Computed values

Mg3SSeTe (P3m1), (11-20) surface, 8.6 Å film by DFT-PBEsol -> theoretical smallest direct gap 2.227 eV
ordered CdTe0.5Se0.5 (Cm) by DFT (r2SCAN) -> mean distance from Te to its 4 nearest neighbours 2.815 Å
GeSb2Se2Te2, neutral germanium vacancy defect (Vac_Ge) in a sheet, 28-atom supercell, referenced to the pure elements by DFT-PBE (remark: doubtful: it includes the strain energy of another functional's geometry) -> formation energy 0.9 eV
rhombohedral CdO3Sn(11-20) surface, d_slab = 5.5 Å by AM05 -> electron affinity 5.2 eV